Calculated properties

Calculations on Pb_In in In2Ga2SnO8 [No. 2] (1 in 4) with r2SCAN-L yield a calculated highest occupied to lowest unoccupied eigenvalue gap of 0.000 eV.
Calculations on ZrSnS2Se2 [No. 12] with HSE06+D3(BJ) yield a calculated width of the largest electronic gap close to EF of 0.316 eV and a calculated highest occupied to lowest unoccupied eigenvalue gap of 0.316 eV.
With r2SCAN meta-GGA, we obtain for a neutral vanadium self-interstitial in VSiC2 [No. 156] (48-atom cell) a density of states N(E) averaged over approximately EF ± 0.4 eV of 0.416 states/eV per atom.
Calculations on a two-dimensional crystal of InAlS2Se [No. 36] (1 layer) with HSE12 yield a calculated min. direct gap of 3.512 eV.
Calculations on P substituting for O (site 2 of 2) in PdSO4 [C2/c] (1 in 32) with MACE-MPA-0 (machine-learned potential) yield a substitutional energy of 3.2 eV.
With DFT (PBEsol), we obtain for a (001) slab of ScHfAg (about 12 Å thick ({001} on the underlying tetragonal axes), with Y for the outermost Sc) a calculated electronic band gap of 0.0 eV.
Calculations on the (100) facet of InAl2As2Sb [No. 119] (8.5 Å film) with HSE06 hybrid DFT yield a mean NN distance of 2.524 Å, a slab thickness d between the centres of the outermost atoms of 6.899 Å and a shortest interatomic distance of 2.428 Å.
With DFT (PBEsol), we obtain for the (001) surface of Hf2NbC3 [I4/mmm] (13.6 Å film) a calculated electronic band gap of 0.0 eV.
With r2SCAN meta-GGA, we obtain for Al_As in Y8ZnAs3Te4 [No. 166] (1 in 6) a density of states N(E) averaged over approximately EF ± 0.4 eV of 0.417 states/eV per atom.
With r2SCAN+D3(BJ), we obtain for a two-dimensional crystal of Nb2CSTe [No. 156] (3 layers) (remark: doubtful) a workfunction of 5.9 eV.
Calculations on the (001) surface of rock-salt ScAs [Fm-3m] (13.5 Å film) with r2SCAN+SOC yield a density of states N(E) averaged over approximately EF ± 0.2 eV of 0.089 states/eV per atom.
Calculations on LaPtSiGe [No. 38] with DFT (PBEsol) yield a mean atomic volume of 20 Å³/atom.